compound, case, theory, remark, ⁶⁷Zn C_Q [MHz], quadrupole asymmetry parameter η
underdense amorphous InGaZnO4 of density 5.53 g/cm³, "Zn atom (bonded to 5 O; 3.85 Å from the defect) at interstitial H (charge +1; as a hydroxyl; nearest metals In at 2.6 Å, In at 2.7 Å, Zn at 2.8 Å, Zn at 3.0 Å and In at 3.1 Å)", DFT-r2SCAN, such values missed their lab check; a learned potential made the glass, -15.2, 0.77